- PtBrCl (R-3m): r2SCAN+rVV10 enthalpy of formation -0.4 eV/atom
- RbAs (P212121): HSEsol enthalpy of formation -0.5 eV/atom
- cubic Cs2KCrF6 (Fm-3m, cubic): PBE enthalpy of formation -2.8 eV/atom
- Cs2Cr3ThO12 (R3): r2SCAN enthalpy of formation -2.3 eV/atom
- tetragonal ScPt2 (I4/mmm, tetragonal): r2SCAN enthalpy of formation -1.0 eV/atom
- monoclinic Mg2NiMn3O8 (C2/m, monoclinic): r2SCAN enthalpy of formation -2.2 eV/atom
- monoclinic LiBa2IrGe2 (P2_1, monoclinic): PBE enthalpy of formation -0.5 eV/atom
- monoclinic Cs2Cd3SnAs4 (Cm, monoclinic): r2SCAN+rVV10 enthalpy of formation -0.4 eV/atom
- Rb2MnCl5 (P4/mmm): r2SCAN+U+rVV10 enthalpy of formation -1.8 eV/atom
- rhombohedral Li3W3N5 (R3m, rhombohedral): r2SCAN enthalpy of formation -0.7 eV/atom
- trigonal Gd2CICl (P3m1, trigonal): r2SCAN+rVV10 enthalpy of formation -1.4 eV/atom
- CeMoIr4Si2 (Immm): r2SCAN enthalpy of formation -0.6 eV/atom
- tetragonal AgBS2 (I-42d, tetragonal): PBE enthalpy of formation -0.2 eV/atom
- monoclinic Hf4GeSb7 (Pm, monoclinic): r2SCAN enthalpy of formation -0.5 eV/atom
- MnPoBr6 (P-31c): r2SCAN+U+rVV10 enthalpy of formation -0.8 eV/atom
- cubic TlBa2NbO6 (Fm-3m, cubic): r2SCAN enthalpy of formation -2.6 eV/atom
- Cs5CrP2H2 (P42/m): r2SCAN+rVV10 enthalpy of formation -0.3 eV/atom
- rhombohedral NaErS2 (R-3m, rhombohedral): r2SCAN enthalpy of formation -2.2 eV/atom
- tetragonal LaFeSi (P4/nmm, tetragonal), no spin: r2SCAN+rVV10 enthalpy of formation -0.4 eV/atom
- tetragonal MnFe6ZnC (I-4m2, tetragonal): r2SCAN enthalpy of formation 0.1 eV/atom
- orthorhombic BaGdCuSe3 (Cmcm, orthorhombic): r2SCAN+rVV10 enthalpy of formation -1.8 eV/atom
- orthorhombic KVO3 (Pbcm, orthorhombic): r2SCAN enthalpy of formation -2.5 eV/atom; vs measured: formation enthalpy = -1170 kJ/mol (orthorhombic)
- monoclinic AgBiI4 (P2/m, monoclinic): HSE06+D3 enthalpy of formation -0.4 eV/atom
- hexagonal ScTi (P-6m2, hexagonal): PBE enthalpy of formation 0.1 eV/atom